Simulation summary

1. Ge-Ge bond cleavage by HF in the germanium cluster model GeH2(GeH3)-GeH3 in water, with 1 more explicit water and 1 M etchant, direct path bypassing any adduct: ωB97M-V/SMD//B3LYP-D4 (remark: this method missed its lab check; ωB97M-V's barriers for Ge and SiGe are far above those from measured etch rates) gas-phase ΔEel part of the activation Gibbs energy at 25 °C 217.4 kJ mol⁻¹, continuum solvation component of the Gibbs free energy barrier at 25 °C -46.2 kJ mol⁻¹, contribution of the zero-point energy change to the free energy of activation at 25 °C -8.2 kJ mol⁻¹, ΔH‡_thermal (25 °C, excl. ZPE) 2.8 kJ mol⁻¹, entropic barrier −TΔS‡ at 25 °C 35.3 kJ mol⁻¹